When the (111) facet of UGe3 (uranium germanide) in Pm-3m (t_film = 4.8 Å) is calculated with DFT (PBEsol), the density of states within about 0.2 eV of the Fermi energy is 2.413 states/eV per atom.